Compound  Space group  Case  Method  Remark  Result
Mo2Si3C5  R3m  ε_[0001] = -1.5%, uniaxial  DFT-r2SCAN  without LO-TO splitting  highest zone-center phonon frequency 822 cm-1
Sr2Li2SSeF2  P4mm  -  AM05  doubtful  hole mass (harmonic mean over directions) 0.829 m_e
InGa2Al3As6  P3m1  +1.5% biaxial strain parallel to (0001)  r2SCAN+D3(BJ)-ATM  -  volume 24.0 Å³/atom
NbPtSi2  P4/nmm  using the NbNiSi2 cell parameters  DFT-HSE06  -  lowest optical phonon at the zone centre (negative if imaginary) 62.25 cm⁻¹
BaCu2As2  P4/mmm  on the lattice of BaPd2As2  DFT-HSE06  -  calculated band gap 0.00 eV
Sc2Ag2C  R-3m  -  DFT-PBEsol  -  lowest optical phonon at the zone centre (negative if imaginary) 71.33 cm⁻¹
RbKNa2SeS  Imm2  -  DD-r2SCANH  -  calculated smallest direct gap 4.435 eV
TiAlC2  P4/mmm  -  DFT-HSE06  -  lowest optical phonon at the zone centre (negative if imaginary) 238.3 cm⁻¹
ordered Hf0.5Zr0.25Ti0.25O2  Cmm2  +1.2% biaxial strain parallel to (001)  DFT-r2SCAN  -  lowest optical phonon at the zone centre (negative if imaginary) 66.95 cm⁻¹; mean electronic relative permittivity 5.005; long-wavelength refractive index (mean over directions) 2.237
LiIn3P2Se2  P-4m2  -  OFR2  -  mean electron effective mass 0.11 m_e
SrCa2Ga4  Immm  -  DFT-HSE06  -  formation energy -0.48 eV/atom
Hf2MoVN2  Pm  -  DFT-r2SCAN  -  density 11.24 g/cm³; mean distance to the nearest neighbour 2.100 Å; lattice constant a 4.872 Å; lattice constant b 3.034 Å; lattice constant c 5.317 Å; β of the conventional cell 91.76 °